Compound; Case; Theory; Remark; Shift of the onset of the O K-edge absorption (relative to the same atom without the defect) [eV]; Shift of the centroid of the O K-edge absorption (relative to the same atom without the defect) [eV]
amorphous In-Ga-Zn oxide (In:Ga:Zn = 1:1:2); "O atom (of a hydroxyl; neighbours Zn at 2.01 Å (which has 4 O), Zn at 2.08 Å (5 O), In at 2.36 Å (6 O); H at 0.970 Å; 0.97 Å from the defect) at interstitial H (charge +1; as a hydroxyl; nearest metals Zn at 2.4 Å, Zn at 2.6 Å, Zn at 2.9 Å, In at 2.9 Å and In at 3.4 Å)"; LAK with a full core hole on r2SCAN geometries; "such values missed their lab check; a learned potential made the glass"; 1.45; 0.83
amorphous InGaZnO_x (In/Ga/Zn molar ratio 4/1/1); "O atom (neighbours In at 2.06 Å (which has 5 O), In at 2.10 Å (5 O), In at 2.13 Å (5 O); 2.61 Å from the defect) at an O vacancy (charge 0; the missing O was bonded to 2 In and 2 Ga; nearest metals Ga at 1.5 Å, Ga at 1.7 Å, In at 2.3 Å, In at 2.4 Å and Ga at 3.4 Å)"; r2SCAN with a full core hole; "such values missed their lab check; a learned potential made the glass; the structure isn't a minimum in HSE06"; -0.23; -0.08
amorphous form of InGaZnO₄; "O atom (neighbours Ga at 1.87 Å (which has 4 O), In at 2.07 Å (5 O), In at 2.13 Å (4 O); 3.26 Å from the defect) at an O vacancy (charge 0; the missing O was bonded to 2 In and 1 Ga; nearest metals In at 1.9 Å, In at 1.9 Å, Ga at 3.0 Å, In at 3.1 Å and Ga at 3.5 Å)"; r2SCAN with half a core hole; "such values missed their lab check; a learned potential made the glass"; -1.01; 0.20
amorphous InGaZnO_x (In/Ga/Zn molar ratio 2/1/2); "O atom (of a hydroxyl; neighbours Zn at 1.93 Å (which has 4 O), Zn at 2.07 Å (4 O), In at 2.43 Å (5 O); H at 0.979 Å; 0.98 Å from the defect) at interstitial H (charge +1; as a hydroxyl; nearest metals Zn at 2.4 Å, Zn at 2.5 Å, In at 2.8 Å, Ga at 3.0 Å and In at 3.1 Å)"; r2SCAN with a full core hole; "such values missed their lab check; a learned potential made the glass"; 2.05; 0.73
amorphous In-Ga-Zn oxide (In:Ga:Zn = 1:3:6); "O atom (neighbours Ga at 1.80 Å (which has 4 O), Ga at 1.85 Å (4 O), Zn at 2.06 Å (4 O); 3.22 Å from the defect) at an O vacancy (charge +2; the missing O was bonded to 2 Ga and 1 Zn; nearest metals Ga at 1.8 Å, Zn at 2.0 Å, Ga at 2.7 Å, Zn at 3.0 Å and Zn at 3.5 Å)"; LAK with a full core hole on r2SCAN geometries; "such values missed their lab check; a learned potential made the glass; includes a lasting rearrangement of the glass"; -0.79; -0.24
amorphous InGaZnO_x (In/Ga/Zn molar ratio 3/1/2); "O atom (neighbours Ga at 1.95 Å (which has 5 O), In at 2.05 Å (5 O), In at 2.15 Å (6 O), In at 2.35 Å (4 O); 2.9 Å from the defect) at an O vacancy (charge 0; the missing O was bonded to 3 In and 1 Zn; nearest metals Zn at 1.6 Å, In at 1.9 Å, In at 2.5 Å, In at 2.9 Å and In at 3.1 Å)"; LAK with a full core hole on r2SCAN geometries; "such values missed their lab check; a learned potential made the glass; it may ionize in a larger cell"; -0.06; 0.07
amorphous InGaZnO_x (In/Ga/Zn molar ratio 10/1/1); "O atom (of a hydroxyl; neighbours In at 2.11 Å (which has 6 O), In at 2.13 Å (6 O); H at 0.973 Å; 0.97 Å from the defect) at interstitial H (charge +1; as a hydroxyl; nearest metals In at 2.6 Å, In at 2.6 Å, Ga at 2.7 Å, In at 3.1 Å and Zn at 3.2 Å)"; LAK with a full core hole on r2SCAN geometries; "such values missed their lab check; a learned potential made the glass"; 2.48; 0.80
amorphous InGaZnO_x (In/Ga/Zn molar ratio 5/1/3); "O atom (of a hydroxyl; neighbours Zn at 2.03 Å (which has 4 O), Zn at 2.08 Å (4 O), In at 2.28 Å (6 O); H at 0.996 Å; 1.0 Å from the defect) at interstitial H (charge +1; as a hydroxyl; nearest metals Zn at 2.3 Å, Zn at 2.6 Å, In at 2.6 Å, In at 2.6 Å and Ga at 2.8 Å)"; r2SCAN with half a core hole; "such values missed their lab check; a learned potential made the glass"; 2.50; 1.64
amorphous In-Zn oxide (In:Zn = 1:1); "O atom (of a hydroxyl; neighbours In at 2.15 Å (which has 6 O), In at 2.18 Å (6 O), In at 2.54 Å (6 O); H at 0.993 Å; 0.99 Å from the defect) at interstitial H (charge +1; as a hydroxyl; nearest metals In at 2.6 Å, Zn at 2.6 Å, In at 2.7 Å, In at 2.9 Å and In at 3.0 Å)"; r2SCAN with a full core hole; "such values missed their lab check; a learned potential made the glass; includes a lasting rearrangement of the glass"; 1.91; 1.65
amorphous In-Ga oxide (In:Ga = 1:1); "O atom (neighbours Ga at 1.84 Å (which has 4 O), Ga at 1.92 Å (4 O), In at 2.09 Å (5 O); 2.4 Å from the defect) at an O vacancy (charge +2; the missing O was bonded to 2 In and 1 Ga; nearest metals In at 2.2 Å, In at 2.2 Å, Ga at 2.3 Å, Ga at 3.5 Å and Ga at 3.5 Å)"; r2SCAN with half a core hole; "such values missed their lab check; a learned potential made the glass"; -1.17; -0.25
a-InZnO (In:Zn = 1:3); "O atom (neighbours Zn at 1.93 Å (which has 4 O), Zn at 2.08 Å (4 O), In at 2.13 Å (4 O), In at 2.48 Å (6 O); 1.81 Å from the defect) at an O vacancy (charge +2; the missing O was bonded to 4 In; nearest metals In at 2.2 Å, In at 2.5 Å, In at 2.6 Å, In at 2.6 Å and Zn at 2.9 Å)"; r2SCAN with half a core hole; "such values missed their lab check; a learned potential made the glass"; -0.15; -0.39
amorphous InGaZnO_x (In/Ga/Zn molar ratio 2/2/1); "O atom (of a hydroxyl; neighbours Ga at 1.86 Å (which has 4 O), Ga at 1.92 Å (6 O); H at 0.996 Å; 1.0 Å from the defect) at interstitial H (charge +1; as a hydroxyl; nearest metals Ga at 2.3 Å, Ga at 2.4 Å, Ga at 2.6 Å, Zn at 2.7 Å and In at 2.7 Å)"; r2SCAN with a full core hole; "such values missed their lab check; a learned potential made the glass"; 1.69; 1.29
amorphous InGaZnO_x (In/Ga/Zn molar ratio 1/1/4); "O atom (of a hydroxyl; neighbours Zn at 2.07 Å (which has 4 O), In at 2.22 Å (5 O); H at 0.998 Å; 1.0 Å from the defect) at interstitial H (charge +1; as a hydroxyl; nearest metals Zn at 2.5 Å, In at 2.6 Å, Ga at 2.7 Å, In at 2.8 Å and Zn at 2.9 Å)"; r2SCAN with a full core hole; "such values missed their lab check; a learned potential made the glass"; 1.24; 0.69
amorphous form of In₂O₃; "O atom (of a hydroxyl; neighbours In at 2.16 Å (which has 5 O), In at 2.33 Å (5 O), In at 2.34 Å (6 O); H at 0.967 Å; 0.97 Å from the defect) at interstitial H (charge +1; as a hydroxyl; nearest metals In at 2.7 Å, In at 2.7 Å, In at 2.7 Å, In at 2.8 Å and In at 2.9 Å)"; r2SCAN with half a core hole; "such values missed their lab check; a learned potential made the glass"; 2.64; 1.42
amorphous InGaZnO_x (In/Ga/Zn molar ratio 2/1/1); "O atom (neighbours Ga at 1.84 Å (which has 4 O), Zn at 2.19 Å (4 O), In at 2.26 Å (5 O), In at 2.35 Å (5 O); 2.91 Å from the defect) at an O vacancy (charge 0; the missing O was bonded to 2 In, 1 Ga and 1 Zn; nearest metals Ga at 1.7 Å, In at 2.0 Å, In at 2.2 Å, Zn at 2.2 Å and Zn at 3.1 Å)"; r2SCAN with a full core hole; "such values missed their lab check; a learned potential made the glass; it may ionize in a larger cell"; -0.20; 0.14
a-InGaO (In:Ga = 3:1); "O atom (of a hydroxyl; neighbours In at 2.23 Å (which has 6 O), In at 2.25 Å (6 O), In at 2.36 Å (6 O); H at 0.989 Å; 0.99 Å from the defect) at interstitial H (charge +1; as a hydroxyl; nearest metals In at 2.6 Å, In at 2.7 Å, In at 2.8 Å, In at 2.9 Å and In at 3.0 Å)"; r2SCAN with a full core hole; "such values missed their lab check; a learned potential made the glass; includes a lasting rearrangement of the glass"; 1.93; 1.17